With G0W0 from r2SCAN (with r2SCAN's spin-orbit coupling added), we obtain for Bi2MoO6 (Cmce) a calculated spin-orbit-corrected G0W0 minimum direct gap of 1.07 eV and a calculated difference between the direct and fundamental band gaps (G0W0+SOC) of 0.00 eV.

With G0W0 from r2SCAN (with r2SCAN's spin-orbit coupling added), we obtain for SbS2 (P21) a calculated spin-orbit-corrected G0W0 minimum direct gap of 1.94 eV and a calculated difference between the direct and fundamental band gaps (G0W0+SOC) of 0.04 eV.

Calculations on Si5C2F12 (P-43m) with G0W0 from r2SCAN yield a calculated spin-orbit-corrected G0W0 minimum direct gap of 10.26 eV and a calculated difference between the direct and fundamental band gaps (G0W0+SOC) of 0.00 eV.

Calculations on HgC4F6 (P-1) with G0W0 from r2SCAN (with r2SCAN's spin-orbit coupling added) yield a calculated spin-orbit-corrected G0W0 minimum direct gap of 7.24 eV and a calculated difference between the direct and fundamental band gaps (G0W0+SOC) of 0.30 eV.

Calculations on LaInTe2 (I41/amd) with G0W0 from r2SCAN (with r2SCAN's spin-orbit coupling added) yield a calculated spin-orbit-corrected G0W0 minimum direct gap of 1.38 eV and a calculated difference between the direct and fundamental band gaps (G0W0+SOC) of 0.79 eV.

With G0W0 from r2SCAN (with r2SCAN's spin-orbit coupling added), we obtain for HgCd3Te4 (I-42m) a calculated spin-orbit-corrected G0W0 minimum direct gap of 1.01 eV and a calculated difference between the direct and fundamental band gaps (G0W0+SOC) of 0.00 eV.

Calculations on aluminum oxide bromide (AlOBr) (Pca21) with G0W0 from r2SCAN (with r2SCAN's spin-orbit coupling added) yield a calculated spin-orbit-corrected G0W0 minimum direct gap of 5.95 eV and a calculated difference between the direct and fundamental band gaps (G0W0+SOC) of 0.00 eV.

Calculations on calcium scandium silicate (Ca3Sc2Si3O12) (Ia-3d) with G0W0 from r2SCAN yield a calculated spin-orbit-corrected G0W0 minimum direct gap of 7.40 eV and a calculated difference between the direct and fundamental band gaps (G0W0+SOC) of 0.00 eV.

With G0W0 from r2SCAN (with r2SCAN's spin-orbit coupling added), we obtain for Cs2PtAs2 (Cmcm) a calculated spin-orbit-corrected G0W0 minimum direct gap of 1.69 eV and a calculated difference between the direct and fundamental band gaps (G0W0+SOC) of 0.13 eV.